First-principles data

LaAuCu2 (R3m) was studied in HSE06 hybrid DFT, where its theoretical band gap equals 0.0 eV.

Within DFT (PBEsol), FeAuF6 (R-3) is found to have a theoretical band gap of 0.3 eV.